Nb1 Ni3 in Pmmn
functional: r2SCAN meta-GGA
average formation energy E_f for a vacancy set: 1.69 eV